DFT results

Calculations on BeTe (space group Fm-3m) with HSE06 yield a net magnetic moment μ of 0.00 μ_B/atom.

Calculations on a monoclinic Sc4N(110) slab (space group C2/c, #15) with r2SCAN yield an electron work function of 3.24 eV.

Calculations on Sr2NiTaO6 (space group I4/m) with r2SCAN yield a crystallographic density D_x of 7.07 g/cm3, a ΔE vs. competing phases of 28 meV atom⁻¹, an E_coh of 6.07 eV per atom and a Fermi-level density of states of 0.08 per eV per atom.

With PBEsol, we obtain for cubic MoZn7 (space group Fm-3m, #225) a compression modulus of 120 GPa.

With r2SCAN, we obtain for rhombohedral ZrMoC2 (space group R-3m, #166) a crystallographic density D_x of 7.57 g/cm3, a ΔE vs. competing phases of 166 meV atom⁻¹, an E_coh of 7.06 eV per atom and a Fermi-level density of states of 0.46 per eV per atom.

Calculations on the (121) surface of Li4Pr3Ge4 (space group Immm) with r2SCAN (remark: perhaps lowered by a distortion) yield a surface formation energy of 1.01 J m⁻².

With r2SCAN+U+rVV10, we obtain for a double perovskite barium nickel tungstate(111) slab an ionization potential (IP) of 4.63 eV.

Calculations on trigonal Ca2ZnF6 (space group P-31m, #162) with r2SCAN+rVV10 yield a compression modulus of 86 GPa.